IrLaGe3 in No. 107 | DFT-HSE06 | frequency of the lowest Γ-point optical mode (negative values denote imaginary frequencies) 97.23 cm⁻¹